Computed values

Zr2Pb2CGe3 in Pmm2 / hybrid DFT (HSE06) / formation enthalpy 0.46 eV/atom
Hf$_{2}$MoPd in #225 / DFT (LDA) / formation enthalpy -0.46 eV/atom